Simulation summary

GGA-PBEsol run on Sn5Ge7 (Cm), Sb substituting for Sn (site 2 of 5), 1 in 10 finished: average DOS within approximately ±0.4 eV of the Fermi level = 0.217 states/eV per atom
r²SCAN run on VIr3 (Pm-3m), Zr substituting for V, 25% Zr finished: average DOS within approximately ±0.4 eV of the Fermi level = 0.525 states/eV per atom
r²SCAN run on bcc Fe (Im-3m), Sc substituting for Fe, 1 in 32 finished: average DOS within approximately ±0.4 eV of the Fermi level = 0.790 states/eV per atom, degree of spin polarisation around E_F = -65.54 %, total magnetic moment per cell = 80.47 μB, maximum atom-resolved spin moment = 2.728 μB
DFT-LDA run on In3Al4P4Sb3 (R3m), neutral Al interstitial, 42-atom cell finished: average DOS within approximately ±0.4 eV of the Fermi level = 0.191 states/eV per atom
vdW-DF3-opt2 run on Mg4Pd2GaAl (P-6m2), substitutional Pt on the Pd site (next to 3 Al and 8 Mg), site fraction 1/8 (remark: doubtful) finished: average DOS within approximately ±0.4 eV of the Fermi level = 0.276 states/eV per atom
r²SCAN+D3(BJ) run on WC-type MoN (P-6m2) finished: average DOS within approximately ±0.4 eV of the Fermi level = 0.540 states/eV per atom
r²SCAN run on Mg7Pt2Au2 (Imm2), Li substituting for Mg (next to 1 Au, 8 Mg and 3 Pt), 7.14% Li finished: average DOS within approximately ±0.4 eV of the Fermi level = 0.318 states/eV per atom
TASK run on Ni6Ga8Al (R-3) finished: average DOS within approximately ±0.4 eV of the Fermi level = 0.250 states/eV per atom